MnFeNb4O12 [P21] by r2SCAN+U -> electron DOS effective mass 12 m_0, effective density of states in the conduction band at 300 K 1e+21 cm^-3, energy separation to the next conduction band of the same spin 0.00 eV, DOS effective mass m*_DOS (holes) 19 m_0, 300 K effective density of valence-band states N_V 2.1e+21 cm^-3, separation of the two highest valence bands in the VBM spin channel 0.00 eV
vanadium-gallium (V3Ga) [Cmcm] by r²SCAN -> interband imaginary permittivity ε″ at 0.5 eV 71, interband imaginary permittivity ε″ at 0.75 eV 48, interband imaginary permittivity ε″ at 1 eV 44, interband imaginary permittivity ε″ at 1.25 eV 42, interband imaginary permittivity ε″ at 1.5 eV 37, interband imaginary permittivity ε″ at 2 eV 27
Na2BrF8 [C2/m] by r²SCAN -> net magnetization 0.09 Bohr magnetons per atom
TiTa2Mo5 [I4/mmm] by r²SCAN (remark: metallic, and in good metals electrons carry most of the heat) -> Wiedemann–Franz electronic thermal conductivity at 300 K 110 W/(m K), Pugh's ductility index (B/G) 3.15, v_l 5.41 km s⁻¹, transverse elastic wave velocity v_t 2.56 km s⁻¹, mean acoustic wave velocity 2.88 km s⁻¹, Debye temperature T_D 339 K, minimum phonon thermal conductivity 0.92 W/(m K)
CrMnFeGe [F-43m] by r²SCAN -> DOS at the Fermi level 0.62 per eV per atom
Lu2Os2Si2C [C2/m] by r²SCAN -> Os–C nearest-neighbor distance 1.88 Å, Os–Si nearest-neighbor distance 2.37 Å, Lu–C nearest-neighbor distance 2.60 Å
C9H12INO3 [P21] by r2SCAN+rVV10 -> principal component of the electric field gradient at the nitrogen site 2.67 ×10²¹ V/m², quadrupole asymmetry parameter for nitrogen 0.31, unsigned quadrupole coupling constant (QCC) of N 1.32 MHz, highest zero-field quadrupole resonance frequency of the N nuclei 1.09 MHz, principal component of the electric field gradient at the iodine site 106 ×10²¹ V/m², quadrupole asymmetry parameter for iodine 0.09
Na3TcN3 [P21/c] by r2SCAN + SOC -> magnitude of the valence-band spin splitting 0.00 meV, k-linear spin-splitting coefficient of the valence band 0.00 eV Å, energy separation of the spin-split conduction bands 0.00 meV, conduction-band spin-splitting coefficient α 0.00 eV Å